Calculated properties

When the gas-phase dissociative ionization e⁻ + Ta(NtBu)(NEtMe)3 → Ta(NEtMe)3 + NtBu⁺ (rearranged) + 2 e⁻ is calculated with r2SCAN-D4//ωB97X-D3(BJ) (remark: not checked against measurements), the thermochemical onset at 0 K is 12.06 eV.

We ran r2SCAN-D4//ωB97X-D3(BJ) on the appearance of O⁺ from gaseous Nb(O)H₂ under electron impact (co-products: NbH₂ + 2 e⁻) (remark: not checked against measurements) and found that its thermochemical onset at 0 K is 21.52 eV.

We ran CCSD(T)//ωB97X-D3(BJ) on dissociative electron ionisation of an isolated SiH₃(NSi₂H₆) molecule into SiH₃⁺, neutral NSi₂H₆ and 2 outgoing electrons (remark: not checked against measurements) and found that its thermochemical onset at 0 K is 12.79 eV.

We ran CCSD(T)//ωB97X-D3(BJ) on the Cl⁻ + POCl⁺ ion-pair channel of gas-phase POCl₂ under electron impact (remark: not checked against measurements) and found that its thermochemical onset at 0 K is 9.04 eV.